At the PBEsol level, Cl diffusion along the (10-12)[1-210] symmetric tilt grain boundary in hcp Ru (remark: the same calculation in r2SCAN missed its lab check) shows a total activation energy for diffusion along [1-210] of 2.11 eV, a total activation energy for diffusion along [10-1-1] of 3.64 eV, an activation energy difference relative to bulk diffusion, along the easiest direction of -1.96 eV and an activation energy in the easiest direction minus the bulk value, plus the segregation energy of -3.05 eV.
According to RPBE, Ar diffusion along the Σ5 (210)[001] symmetric tilt grain boundary in fcc Rh (remark: the same calculation in r2SCAN missed its lab check) has a total activation energy for diffusion along [001] of 2.03 eV and a total activation energy for diffusion along [1-20] of 2.59 eV.
According to r2SCAN, C diffusion along the Σ5 (310)[001] symmetric tilt grain boundary in fcc Ir (remark: this method missed its lab check) has a total activation energy for diffusion along [001] of 0.75 eV, a total activation energy for diffusion along [1-30] of 1.03 eV, an activation energy difference relative to bulk diffusion, along the easiest direction of -0.80 eV and an activation energy in the easiest direction minus the bulk value, plus the segregation energy of -2.72 eV.
According to r2SCAN, magnesium diffusion along the Σ5 (310)[001] symmetric tilt grain boundary in fcc aluminum (remark: this method missed its lab check) has a total activation energy for diffusion along [001] of 1.43 eV, a total activation energy for diffusion along [1-30] of 1.60 eV, an activation energy difference relative to bulk diffusion, along the easiest direction of -0.02 eV and an activation energy in the easiest direction minus the bulk value, plus the segregation energy of -0.62 eV.
At the RPBE level, Bi diffusion along the Σ3(111)[1-10] symmetric tilt GB in fcc Cu (remark: the same calculation in r2SCAN missed its lab check) shows a total activation energy for diffusion along [1-10] of 1.21 eV, a total activation energy for diffusion along [11-2] of 1.21 eV, an activation energy difference relative to bulk diffusion, along the easiest direction of -0.05 eV and an activation energy in the easiest direction minus the bulk value, plus the segregation energy of -0.02 eV.
According to r2SCAN, bcc Mo Σ9 (114)[1-10] symmetric tilt grain boundary, Mg diffusion (remark: this method missed its lab check) has a total activation energy for diffusion along [22-1] of 3.71 eV.